Calculated properties

ZnMn₃ (P4/mmm) was studied in DFT (r2SCAN), where its formation enthalpy equals -0.03 eV atom⁻¹.

Within r2SCAN+rVV10, Ga₃Se₄ (P-43m) is found to have a formation enthalpy of -0.55 eV atom⁻¹.

Tb2Mo3Si4 (P21/c) was studied in DFT (r2SCAN), where its formation enthalpy equals -0.69 eV atom⁻¹.

AlScP (P4/nmm) was studied in r2SCAN+rVV10, where its formation enthalpy equals -1.10 eV atom⁻¹.

Within r2SCAN+rVV10, SbAs (Pnma) is found to have a formation enthalpy of 0.00 eV atom⁻¹.

Within DFT (r2SCAN), Al₂Fe₂Si₃ (Cmcm) is found to have a formation enthalpy of -0.11 eV atom⁻¹.

Within DFT (r2SCAN), Ca4Y4Mn2Fe2GaZr3O24 (Cc) is found to have a formation enthalpy of -3.10 eV atom⁻¹.

Within DFT (r2SCAN), AlNbTi₄ (P2₁/m) is found to have a formation enthalpy of -0.17 eV atom⁻¹.